We ran DFT-r2SCAN on the (100) surface of YPd2Ge2 (I4/mmm) (6.3 Å film) and found that its mean distance to the nearest neighbour is 2.579 Å, its distance between the film's outermost nuclei is 4.657 Å and its shortest distance between two atoms is 2.412 Å. When the Sc₂Pt₃Sn(10-10) surface (P-3m1) (film thickness 4.0 Å) is calculated with DFT-r2SCAN, the mean distance to the nearest neighbour is 2.639 Å, the distance between the film's outermost nuclei is 2.803 Å and the shortest distance between two atoms is 2.510 Å. When the La₅In₃(101) surface (I4/mcm) (film thickness 13.8 Å) is calculated with DFT-r2SCAN, the mean distance to the nearest neighbour is 3.270 Å, the distance between the film's outermost nuclei is 12.24 Å and the shortest distance between two atoms is 3.021 Å. When the PtGeTe(010) surface (Pca2₁) (film thickness 12.6 Å) is calculated with DFT-r2SCAN, the mean distance to the nearest neighbour is 2.545 Å, the distance between the film's outermost nuclei is 11.07 Å and the shortest distance between two atoms is 2.470 Å. We ran DFT-HSE06 on the NaIO₃(100) surface (Pnma) (film thickness 9.6 Å) and found that its mean distance to the nearest neighbour is 1.916 Å, its distance between the film's outermost nuclei is 8.473 Å and its shortest distance between two atoms is 1.793 Å. When the (110) surface of ZrIrCoZn (F-43m) (6.5 Å film) is calculated with DFT-r2SCAN, the mean distance to the nearest neighbour is 2.563 Å, the distance between the film's outermost nuclei is 4.618 Å and the shortest distance between two atoms is 2.445 Å. When a thin (001)-oriented layer of TiRh (thickness ~8 Å, Ni replacing the outermost Rh atoms) is calculated with DFT-PBEsol, the mean distance to the nearest neighbour is 2.461 Å, the height between the outermost atoms is 6.470 Å and the distance from a replaced site to the nearest atom of the rest of the film is 2.378 Å. We ran DFT-r2SCAN on the V₁₀Mo(001) surface (C2/m) (film thickness 5.6 Å) and found that its mean distance to the nearest neighbour is 2.426 Å, its distance between the film's outermost nuclei is 4.541 Å and its shortest distance between two atoms is 2.290 Å.